Simulation summary

[r2SCAN+D3(BJ)] CuRhI6 (space group C2/m, No. 12): density = 5.957 g/cm³, ⟨d_NN⟩ = 2.617 angstrom, unit-cell parameter a = 7.110 angstrom, b-axis length = 11.29 angstrom, c-axis lattice parameter = 7.136 angstrom, ∠(a, c) of the conventional cell = 115.4 °
[DFT-LDA] NpSb2 (space group P4/nmm, No. 129) (remark: not the ground state): density of states N(E) averaged over approximately E_F ± 0.2 eV = 3.167 states/eV per atom, DOS spin polarization near E_F = 84.36 %, maximum site-projected spin moment = 3.169 μB; vs experiment: NpSb2 (LaSb2 type, Cmce): ordered moment 1.9 μB (for Np)
[HSE] TiRh4Zn2Ge (space group P4/mmm), -1% biaxial strain in the (001) plane: calculated band-gap energy = 0.0 eV
[r²SCAN] Ag3ScGa2Se6 (space group I-4, No. 82): formation energy = -0.7 eV/atom
[GGA-PBEsol] Pb2BiTaO6 (space group C2/m, No. 12), biaxially strained by -3% in the (100) plane: calculated band-gap energy = 1.7 eV
[HISS] Ti2Ag (space group Cmcm, No. 63) (remark: doubtful: it includes the strain energy of another functional's geometry): energy difference ΔE with respect to the I4/mmm ordered configuration = 72.93 meV atom⁻¹
[r2SCAN+rVV10] NbMn2Te6 (space group C2/m, No. 12): density of states N(E) averaged over approximately E_F ± 0.2 eV = 0.587 states/eV per atom, DOS spin polarization near E_F = 5.33 %, maximum site-projected spin moment = 3.347 μB
[r²SCAN] Cd2Pb3Sn3S8 (space group Pmm2, No. 25), +1% uniaxial deformation along [100]: energy difference ΔE with respect to the unstrained lattice = 0.449 meV atom⁻¹, uniaxial stress σ (positive in tension) = 0.639 GPa
[MACE-MPA-0 (machine-learned potential)] VGaO2 (space group R-3m, No. 166) (remark: doubtful: it relaxed to a cell whose proportions differ from the given one's by over 8%): Hill shear modulus = 54.90 GPa, Young's modulus E in the Hill approximation = 136.1 GPa, elastic stiffness coefficient c11 = 157.7 GPa, elastic stiffness coefficient c12 = 71.02 GPa, elastic stiffness coefficient c13 = 15.02 GPa, elastic stiffness coefficient c33 = 270.1 GPa
[mBJ] theta-Al2O3, +2.25% shear, axes [100] and [010]: calculated band-gap energy = 6.6 eV; vs experiment: unstrained Al2O3 (θ, C2/m): band gap 7.4 eV
[MACE-MPA-0 (machine-learned potential)] FeCo5Al2 (space group I4/mmm, No. 139): wavenumber of the lowest-lying optical phonon at the Brillouin zone centre (negative if imaginary) = 142.0 cm-1
[PET-OMat-S (machine-learned potential)] TiCoGa2 (space group Cmcm, No. 63) (remark: without LO-TO splitting): maximum zone-center phonon frequency (no LO-TO splitting) = 279 cm-1